Calculated properties

| compound | space group | case | theory | remark | result | lab value |
|---|---|---|---|---|---|---|
| PdNiSn2 | P-3m1 | - | PBEsol | - | mean atomic volume 18.4 A^3/atom | - |
| CoNi2Cu2 | R3m | - | vdW-DF | - | mean density of states in a window of roughly ±0.2 eV centred on EF 0.942 states/eV per atom; spin polarization near the Fermi level -53.47 %; maximum atom-resolved spin moment 1.548 μ_B | - |
| TiIr2NiSi4 | Pm | - | LDA | - | mean density of states in a window of roughly ±0.2 eV centred on EF 0.540 states/eV per atom | - |
| InAlBN3 | P3m1 | - | PBE | - | hole eff. mass (directional harmonic avg.) 0.562 mₑ | - |
| manganese selenide | R-3m | (0001) plane strained biaxially by +2%, remaining dimensions unchanged | vdW-DF | - | maximum atom-resolved spin moment 4.400 μ_B | - |
| Mn6ZnGeC2 | P4/mmm | shear strain of +4.5% between the [100] and [001] directions | PBEsol | - | ⟨dNN⟩ 2.028 Å; shortest bond length from Zn to its first coordination sphere 2.656 Å; longest Zn bond length in the first coordination shell 2.820 Å | - |
| In3GaP4 | R3m | - | r2SCAN+D4 | doubtful: it includes the strain energy of another functional's geometry | formation energy -0.37 eV per atom | - |
| Sn3Ge3Si4 | Imm2 | under biaxial strain of +0.75% in the (001) plane | PBE | - | unit-cell parameter a 4.173 Å; unit-cell edge length b 4.203 Å; unit cell dimension c 29.57 Å; density 4.395 g cm⁻³; ⟨dNN⟩ 2.520 Å; shortest bond length from Ge to its first coordination sphere 2.478 Å | - |
| BC2N | P2221 | - | GW (G0W0@PBE) | - | computed VBM–CBM gap 3.56 eV | BC2N (phase not stated): band gap 2.0 eV |
| half-Heusler niobium iron antimonide | - | - | LDA | - | lowest zone-centre optic mode frequency (negative when imaginary) 217.8 cm⁻¹ | - |
| Ba2FeB2O6 | P21/c | - | PBE+U | - | mean atomic volume 14.6 A^3/atom | - |
| SrTaSbO6 | F-43m | - | PBE | doubtful | hole eff. mass (directional harmonic avg.) 1.470 mₑ | - |
| PtTe | R-3m | under biaxial strain of +1% in the (0001) plane | PBE+D3(BJ) | - | εzz (z normal to the (0001) plane) -1.248 % | - |
| Y2AuNiO6 | P21/c | - | PBE+U | - | mean atomic volume 12.1 A^3/atom | - |
| Pb2HfTiO6 | P4mm | - | SevenNet-l3i5 (machine-learned potential) | - | lowest zone-centre optic mode frequency (negative when imaginary) -64.89 cm⁻¹ | - |
| LaMnZn2 | P4/mmm | - | PBE | - | mean density of states in a window of roughly ±0.2 eV centred on EF 0.768 states/eV per atom; average electron speed at the Fermi level 3.752 10⁵ m/s; spin polarization near the Fermi level -13.19 %; maximum atom-resolved spin moment 3.347 μ_B | - |